reaction chd* → cyclo[CH2CHCHCHCHCH]* + H* on Ru(0001) precovered with 11.8 H per nm², 1.02 nm² cell, chd: 1,3-cyclohexadiene / rev-vdW-DF2 / breaking C-H bond distance at the TS 1.39 Å / abs(ν$_{imag}$) at the TS, rigid slab 571 1/cm / net atomic Bader charges summed over the adsorbate in the transition state -0.24 e / ZPE(TS) − ZPE(reactant state) -0.12 eV